Relaxed structures from a DFT study of Rh on Ti's site in TiO2 (P42/mnm)

They can include metastable forms, forms that only their symmetry keeps from distorting, and reference structures, such as a clean host or a free molecule. Many lattices were held, and may come from another functional. Learned potentials proposed many of the starting structures, and made any amorphous part.

A supercell with the defect (96 O, 1 Rh and 47 Ti atoms, net moment 1 μB), relaxed in HSE06:
144
Lattice="0 9.1924 8.8595 9.1924 0 -8.8595 0 9.1924 -8.8595" pbc="T T T"
O 7.79 7.786 -14.759
Ti 9.18 9.199 -14.782
O 8.299 5.49 -13.287
Ti 6.893 6.899 -13.277
O 5.492 8.299 -13.289
O 8.296 10.088 -13.279
Ti 9.187 4.594 -11.814
O 7.786 7.787 -11.81
Ti 4.583 9.17 -11.811
Ti 9.188 9.193 -11.821
O 5.998 10.6 -11.809
O 7.784 12.387 -11.809
O 8.298 5.488 -10.335
Ti 6.897 6.889 -10.329
O 5.487 8.298 -10.335
O 3.697 10.083 -10.336
O 8.297 10.087 -10.332
Ti 6.894 11.487 -10.347
O 5.487 12.897 -10.332
O 8.302 14.688 -10.336
O 7.786 3.188 -8.859
Ti 4.596 4.595 -8.858
O 6 5.999 -8.86
O 3.188 7.786 -8.86
O 7.786 7.786 -8.86
Ti 4.602 9.206 -8.861
O 5.997 10.596 -8.859
O 7.788 12.389 -8.859
Ti 9.171 13.778 -8.86
Ti 6.891 2.303 -7.397
O 5.486 3.706 -7.382
O 3.703 5.489 -7.383
O 8.298 5.488 -7.384
Ti 2.302 6.887 -7.389
Ti 6.889 6.893 -7.384
O 5.487 8.297 -7.383
O 3.696 10.084 -7.384
O 8.298 10.087 -7.386
Ti 2.303 11.491 -7.363
Ti 6.899 11.481 -7.376
O 5.488 12.895 -7.387
O 8.301 14.689 -7.384
Ti 6.889 16.082 -7.363
O 8.276 0.916 -7.331
O 0.906 8.285 -7.348
O 5.992 1.409 -5.898
O 3.19 3.192 -5.907
O 7.783 3.201 -5.898
Ti 4.596 4.599 -5.9
Ti 9.173 4.584 -5.906
O 1.405 5.999 -5.901
O 6 6.001 -5.907
O 3.193 7.788 -5.901
O 7.787 7.787 -5.91
Ti 4.591 9.181 -5.904
O 1.407 10.594 -5.899
O 5.998 10.598 -5.91
O 3.188 12.382 -5.909
O 7.786 12.387 -5.91
Ti 4.6 13.779 -5.907
O 6.003 15.196 -5.908
Ti 6.888 2.299 -4.424
O 5.487 3.705 -4.426
O 3.704 5.489 -4.426
O 8.3 5.493 -4.43
Ti 2.286 6.906 -4.426
Ti 6.904 6.9 -4.437
O 0.894 8.297 -4.416
O 5.49 8.299 -4.432
O 3.702 10.086 -4.428
O 8.298 10.087 -4.444
Ti 2.288 11.485 -4.418
Ti 6.907 11.479 -4.43
O 0.891 12.891 -4.429
O 5.488 12.895 -4.434
O 3.705 14.679 -4.434
Ti 2.302 16.077 -4.432
O 3.189 3.189 -2.951
Ti 4.593 4.606 -2.951
O 6.004 6.002 -2.951
O 7.785 7.79 -2.961
Ti 4.603 9.207 -2.955
O 1.405 10.598 -2.95
O 5.999 10.597 -2.958
O 3.192 12.384 -2.953
O 7.787 12.386 -2.958
Ti 0.012 13.796 -2.951
Ti 4.597 13.785 -2.956
O 1.41 15.184 -2.962
O 6.001 15.192 -2.953
O 3.2 16.976 -2.962
O 1.406 5.998 -2.949
O 3.193 7.787 -2.949
Ti 2.302 2.305 -1.49
O 0.891 3.696 -1.475
O 3.704 5.489 -1.472
Ti 2.295 6.906 -1.48
Ti 6.89 6.896 -1.493
O 0.894 8.297 -1.473
O 5.497 8.301 -1.475
O 3.705 10.087 -1.476
O 8.286 10.099 -1.511
Ti 2.301 11.492 -1.471
Ti 6.895 11.498 -1.467
O 0.894 12.896 -1.475
O 5.489 12.896 -1.477
O 3.706 14.678 -1.478
Ti 2.301 16.079 -1.459
O 0.915 17.468 -1.529
Rh 0 0 0
O 1.378 1.377 -0.001
O 3.176 3.177 0
Ti 0.022 4.609 0.003
Ti 4.598 4.598 0
O 1.404 5.996 -0.001
O 6.015 6.015 0
O 3.196 7.789 -0.001
O 7.814 7.815 0
Ti 0 9.191 0.001
Ti 4.59 9.18 0.002
O 1.406 10.598 0
O 6.004 10.598 0.001
O 3.192 12.385 0
O 1.406 15.196 -0.001
O 0.89 3.697 1.477
O 3.705 5.488 1.472
Ti 2.298 6.896 1.491
O 0.894 8.297 1.472
O 5.495 8.302 1.477
O 3.705 10.087 1.476
Ti 2.294 11.495 1.475
O 0.894 12.896 1.476
O 1.408 5.998 2.949
O 3.194 7.785 2.949
O 1.406 10.597 2.95
Ti 0.004 9.192 2.963
Ti 4.604 9.21 2.953
Ti 0.006 13.793 2.957
O 0.895 8.296 4.419
O 3.7 10.085 4.429
Ti 2.299 11.486 4.423
O 0.893 12.895 4.428
Ti 0.017 9.185 5.921
O 1.402 10.599 5.899
